DFT results

compound  space group  system  theory  result
Sc3Pb2N2  R-3m  -  r2SCAN+rVV10  density 7.51 g/cc; decomposition energy (negative if stable) 124 meV atom⁻¹; E_coh per atom 5.38 eV per atom; DOS at the Fermi level 0.43 per eV per atom
MgHfO3  R-3  O vacancy  the study of a defect (r2SCAN, against HSE06's band edges)  O vacancy formation energy under O-poor conditions with the Fermi level at mid-gap 0.31 eV
SrPb2NdAlTi3O12  C2/c  -  r2SCAN  formation energy from the elements -3.00 eV per atom
Pb3CdI8  P3m1  -  HSE06  calculated smallest direct gap 1.90 eV